Simulation summary

intermetallic Sr₃Mg₂Ag₂Bi₄ (space group #164) (biaxial ε_∥ = +1.2%, (0001) plane) was studied in SCAN0, where its computed band gap equals 0.50 eV.

the indium sulfide InS (space group #221) was studied in SCAN, where its computed band gap equals 0.00 eV. In experiments on InS (β, orthorhombic, Pnnm), the band gap is 2.07 eV (indirect).

the erbium silver telluride ErAgTe₂ (space group #113) (P = 2 GPa) was studied in PBEsol (remark: doubtful), where its density of states within about 0.2 eV of the Fermi level equals 1.641 states/eV per atom.

Within MS0, intermetallic Mo₂IrAg₂Pt₃ (space group #25) is found to have a density of states within about 0.2 eV of the Fermi level of 0.910 states/eV per atom.

Within r2SCAN, intermetallic Ti₄IrNi₃ (space group #166) (biaxial ε_∥ = -1.6%, (0001) plane) is found to have a density of states within about 0.2 eV of the Fermi level of 1.099 states/eV per atom, an energy relative to the unstrained cell of 5.245 meV/atom and a mean in-plane stress, positive in tension of -3.970 GPa.

Within BEEF-vdW, intermetallic Ni₂CuAl₅ (space group #44) is found to have a computed band gap of 0.00 eV.

the gadolinium cobalt lead silicide GdCoPbSi₂ (space group #39) (P = 2.5 GPa) was studied in PBEsol, where its longest distance from Gd to its first shell of neighbours equals 3.463 Å and its change in volume equals -2.418 %.

intermetallic Fe₃Co₂ (space group #164) was studied in PBEsol, where its net magnetic moment equals 2.27 μB/atom.

the cadmium molybdenum fluoride CdMoF₆ (space group #148) (biaxial ε_∥ = -1.6%, (0001) plane) was studied in HSE06 (remark: doubtful: it relaxed to a cell whose proportions differ from the given one's by over 8%), where its net magnetic moment equals 0.25 μB/atom.

gamma-O₂Se (biaxial ε_∥ = -1%, (001) plane) was studied in rev-vdW-DF2 (remark: doubtful), where its hole mass (harmonic mean over directions) equals 2.561 m_e.

Ru4Ni (space group I4/m) was studied in PBEsol, where its volume equals 12.9 Å³/atom.

AsLa₂N (space group #123) was studied in HSE06 (remark: doubtful: the gap is so narrow that the bands may be crossed or inverted), where its computed smallest direct gap equals 0.123 eV.